First-principles data

Within PBEsol ΔSCF on r2SCAN+rVV10 geometries, a surface Hf atom (bonded to 5 O, and to O and F of the adsorbate; 1.2 Å below the adsorbate-free surface's top heavy atom) beside reacted hexafluoroacetylacetone (enol) (split into C5HF6O2 (on Hf and O) and H (on O)) on clean (001) face of HfO2 in the monoclinic phase (coverage 0.95 per nm²) (remark: its lab check passed, but had no case like this; the surface is metastable, as it has a lower form; its calibration, in a metal, may not carry over; other products may be lower; less sure for a transition metal in a compound) is found to have a Hf 4f7/2 binding energy (referenced to the vacuum level of the adsorbate-free surface, calibrated to one measured line) of 21.83 eV.